First-principles data

With mTASK, we obtain for NaBeP (P-6m2, #187) a hole mass (harmonic mean over directions) of 0.428 m_e.

With GGA-PBEsol, we obtain for BaSr3SnS5 (Cm, #8) (remark: doubtful) a hole mass (harmonic mean over directions) of 0.384 m_e.